| Formula | Space group | System | Functional | Remark | Result |
|---|---|---|---|---|---|
| Mn3ZnF8 | C222 | neutral F vacancy (site 1 of 3), 36-atom cell | CAM-B3LYP | not the ground state; doubtful | calculated widest gap near the Fermi level 4.414 eV |
| SrMgRh₄ | F4̄3m | neutral vacant strontium site, 24-atom host supercell | LDA | - | density of states within about 0.4 eV of the Fermi level 1.250 states/eV per atom |
| (010)-oriented Mg₂YNi surface | Cmcm | 9.9 Å thick | r²SCAN | - | mean distance to the nearest neighbour 2.705 Å; distance between the film's outermost nuclei 8.611 Å; shortest distance between two atoms 2.666 Å |
| AuCu₅Sn₄Bi₂ | P3m1 | silicon on the bismuth site (next to 6 Cu), 1 out of 6 | r²SCAN | - | substitution energy 0.32 eV |
| Rh₆Zn₅B | Immm | - | PBEsol | - | density of states within about 0.4 eV of the Fermi level 0.710 states/eV per atom |
| MgInBi | F-43m | - | PBEsol | - | volume 28.7 Å³/atom |
| Ca₄S₃ | R3̄m | - | LDA | - | density of states within about 0.2 eV of the Fermi level 0.210 states/eV per atom |
| YZr₂N₃ | P3̄m1 | - | PET-MAD-S 1.6 (machine-learned potential) | - | shear modulus (Hill average) 142.3 GPa; Young's modulus (Hill average) 343.6 GPa; elastic constant C11 375.0 GPa; elastic constant C12 101.8 GPa; elastic constant C13 109.8 GPa; elastic constant C33 368.7 GPa |
| Ti3Nb2Al2 | R-3m | (0001) surface, 20.0 Å film | AM05 | - | calculated band gap 0.00 eV |
| (001)-oriented NaCdAs surface | Pnma | 8.0 Å thick | SG4 | doubtful: it includes the strain energy of another functional's geometry | surface energy 0.50 J/m2 |
| CuCd6InO8 | P-42m | neutral Li interstitial, 32-atom cell | PBEsol | - | largest shift of a host atom 0.727 Å |
| Cu₂PtC₆N₈H₆ | P3̄m1 | - | HSE06+D3(BJ) | - | calculated widest gap near the Fermi level 3.839 eV; calculated gap between filled and empty levels 3.839 eV |
| Ir2Si | Pnma | (100) surface, 7.9 Å film | r²SCAN+SOC | - | density of states within about 0.2 eV of the Fermi level 0.711 states/eV per atom |
| RbKC2 | Pnma | (010) surface, 5.7 Å film | PBEsol | - | electron affinity 0.77 eV |
| Hf₃Zr₃CN₅ | P3m1 | neutral vacant hafnium site (site 1 of 3), 36-site supercell, all Δμ = 0 relative to the elemental phases | MACE-MPA-0 (machine-learned potential) | - | defect formation energy 3.33 eV |
| (112̄0)-oriented LaYSeS surface | R3m | 16.1 Å thick | PBEsol | - | work function 2.60 eV |
| In₄SeS₃ | P1 | - | vdW-DF3-opt2 | doubtful: it includes the strain energy of another functional's geometry | energy of formation -0.58 eV/atom |
| (311)-oriented Ra₂Si surface | Fm3̄m | 9.7 Å thick | PET-MAD-S 1.6 (machine-learned potential) | - | surface energy 0.38 J/m2 |
| MgInSiN3 | Cc | - | DD-r²SCANH | - | calculated band gap 3.89 eV |
| Mg₂Au₉ | P1̄ | neutral vacant gold site (site 2 of 5), 33-site supercell, μ_Mg at the Mg-rich limit | r²SCAN+SOC | doubtful: it includes the strain energy of another functional's geometry | defect formation energy 0.31 eV |
| Nb6WPt | I4/mmm | (100) surface, 6.9 Å film | SOGGA | doubtful: it includes the strain energy of another functional's geometry | surface energy 2.74 J/m2 |
| Ga₆Al₁₅Si₂P₁₉ | P1 | dopants far apart | CHGNet 0.3.0 (machine-learned potential) | - | interaction energy of the pair (negative for attraction) -0.112 eV |
| Ru₂RhCoAl₄ | R3m | nickel on the ruthenium site (8-fold site), 1 out of 8 | PBEsol+DMFT | - | largest lasting moment of a d shell in the paramagnet 0.269 μB; largest instantaneous moment of a d shell 1.373 μB |
| Ga₇AlTe₃Se₅ | P3m1 | - | HSE06+D3(BJ) | - | energy of formation -0.55 eV/atom |